Calculated properties

Compound & Functional & Remark & Result \\
\hline
reaction Ru(C2H5)Cp(CO)* → Ru(C2H5)(Cp)* + CO* on Ru(10-15) & harmonic transition-state theory on rev-vdW-DF2 & this method missed its lab check on barriers; the barrier may be far too high, as the path may not begin at the reactant's lowest pose & log10 of the forward rate constant in s⁻¹ (200 °C) 7.5; log10 of the forward rate constant in s⁻¹ (300 °C) 8.5; log10 of the forward rate constant in s⁻¹ (400 °C) 9.1; log10 of the backward rate constant in s⁻¹ (300 °C, per site at unit coverages) 7.3 \\
dissociation of adsorbed AlHBr into adsorbed AlBr and H on Mo(110) & harmonic transition-state theory on rev-vdW-DF2 & this method missed its lab check on barriers; a bond is so stretched that an adsorbate may be little more than its pieces & log10 of the forward rate constant in s⁻¹ (200 °C) 11.9; log10 of the forward rate constant in s⁻¹ (300 °C) 12.1; log10 of the forward rate constant in s⁻¹ (400 °C) 12.3 \\